Simulation summary

[r2SCAN+rVV10] a 5-layer stack of WS2 in AbA CaC AcA CaC AcA stacking, sites lettered from the bottom, anions in capitals (remark: not checked against measurements): V_2 − V_1 (mean electrostatic potential at each layer's atoms, layers numbered from the bottom) = 60.8 mV, 2D electron density gained by layer 2 from layer 1 beneath it = -1.72 ×10¹² cm⁻², V_3 − V_2 (mean electrostatic potential at each layer's atoms, layers numbered from the bottom) = 0.1 mV, 2D electron density gained by layer 3 from layer 2 beneath it = 0.03 ×10¹² cm⁻², V_4 − V_3 (mean electrostatic potential at each layer's atoms, layers numbered from the bottom) = -0.3 mV, 2D electron density gained by layer 4 from layer 3 beneath it = 0.00 ×10¹² cm⁻²
[r2SCAN+rVV10] 5-layer stack of BN in Ab Bc Cb Bc Ca stacking, anion positions in capital letters, lowest atomic plane first (remark: not checked against measurements): V_2 − V_1 (mean electrostatic potential at each layer's atoms, layers numbered from the bottom) = 142.4 mV, 2D electron density gained by layer 2 from layer 1 beneath it = -3.29 ×10¹² cm⁻², V_3 − V_2 (mean electrostatic potential at each layer's atoms, layers numbered from the bottom) = 5.6 mV, 2D electron density gained by layer 3 from layer 2 beneath it = -0.01 ×10¹² cm⁻², V_4 − V_3 (mean electrostatic potential at each layer's atoms, layers numbered from the bottom) = -0.9 mV, 2D electron density gained by layer 4 from layer 3 beneath it = 0.03 ×10¹² cm⁻²
[optB86b-vdW] 5-layer stack of WSe2 in AbA CaC BcB CaC AcA stacking, anion positions in capital letters, lowest atomic plane first (remark: not checked against measurements): V_2 − V_1 (mean electrostatic potential at each layer's atoms, layers numbered from the bottom) = 58.5 mV, V_3 − V_2 (mean electrostatic potential at each layer's atoms, layers numbered from the bottom) = 49.6 mV, V_4 − V_3 (mean electrostatic potential at each layer's atoms, layers numbered from the bottom) = -48.8 mV, V_5 − V_4 (mean electrostatic potential at each layer's atoms, layers numbered from the bottom) = -9.7 mV
[rev-vdW-DF2 with spin-orbit coupling] a 4-layer stack of InSe in AbbA CaaC AccA CaaC stacking, sites lettered from the bottom, anions in capitals (remark: not checked against measurements): V_2 − V_1 (mean electrostatic potential at each layer's atoms, layers numbered from the bottom) = 28.0 mV, V_3 − V_2 (mean electrostatic potential at each layer's atoms, layers numbered from the bottom) = -3.9 mV, V_4 − V_3 (mean electrostatic potential at each layer's atoms, layers numbered from the bottom) = -20.4 mV
[DFT-LDA] 5-layer stack of MoS2 in AbA CaC AbA BaB AcA stacking, anion positions in capital letters, lowest atomic plane first (remark: not checked against measurements): V_2 − V_1 (mean electrostatic potential at each layer's atoms, layers numbered from the bottom) = 94.4 mV, V_3 − V_2 (mean electrostatic potential at each layer's atoms, layers numbered from the bottom) = -81.6 mV, V_4 − V_3 (mean electrostatic potential at each layer's atoms, layers numbered from the bottom) = -1.8 mV, V_5 − V_4 (mean electrostatic potential at each layer's atoms, layers numbered from the bottom) = -93.8 mV
[r2SCAN+rVV10] a stack of α-In2Se3 (fourfold side down), α-In2Se3 (fourfold side up) and α-In2Se3 (fourfold side down) (bottom to top) in AbBcA BcAaB AbBcA stacking, sites lettered from the bottom, anions in capitals (remark: not checked against measurements): V_2 − V_1 (mean electrostatic potential at each layer's atoms, layers numbered from the bottom) = 5.5 mV, 2D electron density gained by layer 2 from layer 1 beneath it = -0.01 ×10¹² cm⁻², V_3 − V_2 (mean electrostatic potential at each layer's atoms, layers numbered from the bottom) = -16.1 mV, 2D electron density gained by layer 3 from layer 2 beneath it = 0.05 ×10¹² cm⁻²